1. SiF₂(CH₃)₂* dissociation into SiF₂CH₃* and CH₃* on Ru(0001): rev-vdW-DF2 C-Si separation at the saddle point for the dissociating bond 2.02 Å, transition-state imaginary-mode wavenumber with immobile slab atoms, sign dropped 182 cm^-1, q_ads(TS), net Bader charge -0.17 e, ZPE difference between transition state and initial state -0.08 eV